Computed values

Q: What does PBE+D3(BJ) give for SnPbAs2 in R3m, No. 160 (in the PbGeAs2 lattice)?
A: The mean NN distance is 2.629 Å and the mean bond length between the Sn site and its 4 nearest neighbours is 2.611 Å.

Task: estimate the DFT (LDA) result for PbAs2Se2Te2 in R-3m, No. 166 (remark: doubtful: the gap is so narrow that the bands may be inverted).
Answer: direction-averaged hole mass m_h (harmonic mean) 0.125 m₀

Q: What does rigid-ion Morse (force field) give for ordered Ge0.5Si0.5O2 in I-4, No. 82 ([001] axis strained uniaxially by +2%) (remark: doubtful)?
A: The average volume per atom is 18.9 Å³/atom.

Task: estimate the PET-OMat-S (machine-learned potential) result for Au7Pt in Fm-3m, No. 225.
Answer: lowest q = 0 optical phonon frequency ν_opt (minus sign if imaginary) 51.99 1/cm

Task: estimate the DFT-r2SCAN result for zirconium(IV) sulfide in P-3m1, No. 164 (biaxial ε_∥ = -0.75%, (0001) plane).
Answer: calculated E_g 0.94 eV
Measurements on unstrained ZrS2 (P-3m1) find a band gap of 1.82 eV.

Task: estimate the DFT-r2SCAN result for SnSi11 in Cm, No. 8 (remark: doubtful: it includes the strain energy of another functional's geometry).
Answer: ΔH_f 0.05 eV/atom

Q: What does DFT-PBEsol give for NiFeMo in P3m1, No. 156?
A: The ΔH_f is 0.22 eV/atom.

Task: estimate the WC result for ordered ZrCoP0.5Sb0.5 in R3m, No. 160.
Answer: calculated E_g 1.03 eV